Computed values

compound  system  functional  average AIM (Bader) charge of Ba [e]  average AIM (Bader) charge of Hf [e]  average AIM (Bader) charge of O [e]
HfO₂ (polar orthorhombic Pca2₁) doped with Ba on 3.12% of the cation sublattice and charge-balanced by vacancies on 1.56% of O sites  (001) film at -2% biaxial strain, one quasi-random Hf31BaO63 cell  r²SCAN+rVV10  1.52  2.72  -1.36